crystal & symmetry & system & functional & aluminum-27 nuclear quadrupole coupling eQV_zz/h [MHz] & Voronoi spin population of the atom [electrons] \\
\hline
AlN (aluminum nitride) & - & sulfur-for-nitrogen substitution paired with a silicon-for-aluminum substitution, charge +1, spin 1/2, about Cs symmetry, nucleus: Al with 4 N at 1.88 to 1.94 Å, 2.65 Å from the atom with the most spin, mean of 2 alike & r²SCAN on HSE06 geometries & 3.42 & 0.073 \\
α-aluminum oxide & R$\bar{3}$c & fluorine-for-oxygen substitution paired with a hafnium-for-aluminum substitution, charge +1, spin 1/2, about C1 symmetry, nucleus: Al with 6 O at 1.81 to 1.99 Å, 3.55 Å from the atom with the most spin & PBEsol on HSE06 geometries & -4.43 & 0.006 \\